First-principles data

SnGeSi4N8 (Pm), neutral N vacancy (site 1 of 8), 28-atom cell by DFT (LDA) (remark: doubtful: the moment doesn't fit the electron count, so bands are partly filled on this k-mesh) => total spin magnetic moment of the cell 0.885 μB, largest atomic spin magnetic moment 0.196 μB